Computed values

An In atom (bonded to 6 O; 3.51 Å from the defect) at an O vacancy holding one H (charge -1; as H on metal; the missing O was bonded to 1 In and 3 Ga; nearest metals Ga at 1.5 Å, Ga at 2.1 Å, Ga at 2.1 Å, In at 2.3 Å and In at 3.5 Å) in amorphous indium-gallium oxide (1:5 In:Ga) was studied in HSE06 on r2SCAN geometries (remark: such values missed their lab check, which had only other elements; a learned potential made the glass; metals trap two of the electrons, and in HSE06 such forms are almost never as stable as charge +1; the sign means little, as η is near 1), where its QCC C_Q for In-115 equals -154 MHz.
a single W adatom on monolayer MoTe2 was studied in HSE06//r2SCAN+rVV10 (remark: the same calculation in r2SCAN+rVV10 missed its lab check on barriers; the adatom is metastable, as it's lower once it enters or rearranges the surface; it may sink or react before it hops), where its activation energy for adatom hopping along the easiest direction equals 0.309 eV.
Within r2SCAN on r2SCAN+rVV10 geometries, Nb-doped 2H-MoSe2 (P63/mmc) with 2% of Mo sites substituted (3.2×10²⁰ cm⁻³) (neutral dopants periodically arranged in the layered bulk, cell fixed to the undoped r2SCAN+rVV10 one, spin-orbit interaction omitted) (remark: the same calculation in HSE06 missed its lab check) is found to have a calculated energy gap change due to doping, between the band edges of host character of -0.020 eV.
Within r2SCAN+rVV10, the tetragonal P42/nmc phase of ZrO2 with Gd (6.25% of cation sites) and Ga (6.25% of cation sites), charge-balanced by vacancies on 3.12% of the O sublattice (relaxed lattice parameters and positions (zero stress), one Zr28Gd2Ga2O62 SQS, no configurational averaging) is found to have a theoretical density of 6.183 g/cm³ and an effective polar phonon frequency of 259 cm^-1.
the reaction of adsorbed Ta(CH3CH(CH2)CH3)(CH3)3Cl with adsorbed H to give adsorbed Ta(CH3)3Cl and CH3CH(CH3)CH3 on Al-terminated Al3Ta(110) was studied in rev-vdW-DF2 (remark: this method missed its lab check; a lower minimum lies just before the saddle), where its reaction barrier referenced to the separately adsorbed reactants equals 0.57 eV.
Within B3LYP-D4/C-PCM, the second intermediate in the aqueous cleavage of the Si-O bond of Si(OSiH3)2F-OSiH3 (a cluster model of SiO2) by HF with HCl (3 further explicit waters, etchant at 1 mol/L, its parts already together, associative path; at this point: adduct) is found to have a Si-O bond distance (bond to the leaving group) of 1.949 angstrom.
La-substituted wurtzite GaN (41.7% cation-site substitution) (relaxed lattice parameters and positions (zero stress), one Ga28La20N48 SQS, no configurational averaging) was studied in r2SCAN+rVV10, where its V/N_cation equals 29.98 Å³, its c/a ratio equals 1.589 and its ⟨u⟩ equals 0.3808.
The reaction [C7H5O]* + MoCl5 → Cl* + [C7H5O]MoCl4* at a full inhibitor layer of benzaldehyde (bound by benzaldehyde → C7H5O* + ½ H2; 2.0 per nm²) on bare (110) face of tungsten (10 Pa gas pressure, 1.48 nm² cell) was studied in transition-state theory on optB88-vdW//r2SCAN+rVV10 (remark: not checked against measurements; the product can fall back, so it assumes a further step that takes 1 s; with estimated vibrations), where its log10(net TOF / s⁻¹) at 250 °C, without competing reactions equals 1.1, its log10(net TOF / s⁻¹) at 400 °C, without competing reactions equals 0.2 and its log10(net TOF / s⁻¹) at 550 °C, without competing reactions equals -2.3.
ZrO2 (polar orthorhombic, No. 29) doped with Al and Ta on 6.25% and 6.25% of the cation sites respectively (zero pressure, single Zr28Al2Ta2O64 SQS realization, uniform (no nucleation or domain walls) switching via Pbcm with through-plane O displacement past the cations) was studied in r2SCAN+rVV10 (remark: not checked against measurements), where its switching barrier Eb equals 126.3 meV per formula unit, its ΔE between final and initial polarization states, E_final − E_initial, with dopants kept on their original sites equals 2.4 meV per formula unit and its spontaneous polarisation along c, taken as half the switched charge equals 74.7 μC/cm2.
an extra Al atom in amorphous Na2Si2O5 (charge +3, Fermi level at mid-gap, mean over cells' lowest sites) was studied in r2SCAN+rVV10 on r2SCAN geometries (remark: not checked against measurements; a learned potential made the glass), where its solution energy relative to bulk Al equals -3.72 eV and its solution energy relative to a free aluminum atom equals -7.46 eV.
Within r2SCAN+rVV10, the reaction Al-O + NH3 → Al-NH2 + H-O of one molecule with one Al-O bond in Zr2Al2O7 glass (at one 1.85 Å bond picked as typical, with the attacked Al bonded to 6 O, and the leaving O to 2 Al and 1 Zr at angles of 111° and 114° to the bond, at the transition state) (remark: a learned potential made the glass; other bonds change too; the attacked bond doesn't fully break) is found to have a ν_imag (rest of the glass frozen) of 571 cm^-1, an Al–O distance (attacked atom to leaving atom) of 1.92 angstrom, an Al–N_mol distance at the attacked Al of 2.01 angstrom, a distance between the N of the molecule and the transferred H of 1.18 angstrom and a d(O_leaving–H_transferred) of 1.35 angstrom.
gaseous NiBr⁻ (anion of: nickel monobromide) was studied in ωB97M-V//ωB97X-D3(BJ) (remark: a ground state's spin is unsure), where its 2S+1 (ground state) equals 3.